Simulation summary

La<sub>2</sub>Mn<sub>3</sub>Cu<sub>9</sub>P<sub>7</sub> [P-6, No. 174] by r²SCAN => magnetization 0.18 T, degree of spin polarisation at the Fermi energy -5 %